First-principles data

With PET-OMat-S (machine-learned potential), we obtain for rhombohedral iron tin silicide (Fe3SnSi) [R3m, no. 160] an arithmetic mean of the Voigt and Reuss shear moduli of 58.10 GPa, a Hill Young's modulus EH of 149.1 GPa, a single-crystal elastic constant C11 of 222.7 GPa, a single-crystal elastic constant C12 of 101.4 GPa, a single-crystal elastic constant C13 of 51.49 GPa and a single-crystal elastic constant C33 of 192.0 GPa.
With HSE06@PBE, we obtain for rhombohedral PbCdSeTe [R3m, no. 160] a calculated energy gap of 1.34 eV.
With GW (G0W0@PBE), we obtain for tetragonal GaAl2PAs2 [I-4m2, no. 119] (+3% biaxial strain in the (001) plane) a calculated energy gap of 1.63 eV.
Calculations on orthorhombic lanthanum manganese cobalt silicide (La4Mn3CoSi4) [Pmm2, no. 25] with PW91 yield a calculated energy gap of 0.00 eV.
With PET-OMat-S (machine-learned potential), we obtain for monoclinic ordered Ta0.5Nb0.5Re [C2/m, no. 12] an arithmetic mean of the Voigt and Reuss shear moduli of 111.1 GPa, a Hill Young's modulus EH of 292.6 GPa, a Poisson's ratio νH in the Hill approximation of 0.317, a longitudinal wave velocity of the polycrystalline aggregate of 5.042 km/s, a polycrystalline transverse sound velocity of 2.610 km/s and a θD^el of 342.0 K.
With GGA-PBEsol, we obtain for orthorhombic ordered FeSe0.75Te0.25 [Pmm2, no. 25] (+1% biaxial strain in the (001) plane) (remark: doubtful) a net spin moment of 0.89 μ_B/atom.
Calculations on ZnY6SiN8 [Pm] with GGA-PBEsol yield a ⟨d⟩ from the Y site to its 4 NNs of 2.275 Å.
Calculations on rhombohedral iron nickel sulfide (FeNi4S8) [R-3m, no. 166] with PET-OMat-S (machine-learned potential) yield a single-crystal elastic constant C44 of 18.07 GPa, a Poisson's ratio νH in the Hill approximation of 0.304, a longitudinal wave velocity of the polycrystalline aggregate of 4.714 km/s, a polycrystalline transverse sound velocity of 2.502 km/s and a θD^el of 328.4 K.
With HSE03, we obtain for NiMn2SnO6 [R3] (+1.5% biaxial strain in the (0001) plane) a net spin moment of 0.60 μ_B/atom.
Calculations on cubic bismuth antimonide [F-43m, no. 216] with PET-OMat-S (machine-learned potential) yield an energy per atom referenced to the R3m structure of 238.9 meV/atom.
With GGA-PBE, we obtain for trigonal Si3CGe2 [P3m1, no. 156] a single-crystal elastic constant C33 of 231.8 GPa and a single-crystal elastic constant C44 of 57.60 GPa.
Calculations on an atomically thin sheet of scandium orthoaluminate with LAK (remark: doubtful) yield a hole effective mass (harmonic mean over directions) of 7.733 mₑ.
With SevenNet-l3i5 (machine-learned potential), we obtain for HfZrGe2O8 [I-4m2] (-4.5% biaxial strain in the (001) plane) a total energy per atom referenced to zero strain of 57.31 meV/atom and a mean in-plane stress (negative in compression) of -18.27 GPa.
Calculations on monoclinic ordered In0.5Ga0.25Al0.25Sb0.25As0.75 [Cm, no. 8] with r²SCAN yield a calculated energy gap of 0.00 eV.
With PET-OMat-S (machine-learned potential), we obtain for Cd3SSeTe [P3m1] an arithmetic mean of the Voigt and Reuss shear moduli of 14.52 GPa, a Hill Young's modulus EH of 39.09 GPa, a single-crystal elastic constant C11 of 65.69 GPa, a single-crystal elastic constant C12 of 31.34 GPa, a single-crystal elastic constant C13 of 29.02 GPa and a single-crystal elastic constant C33 of 71.88 GPa.
Calculations on a sheet of Fe2SbPSe6 (on the lattice of Mn2SbPSe6) with r²SCAN (remark: doubtful) yield an EA of 4.07 eV.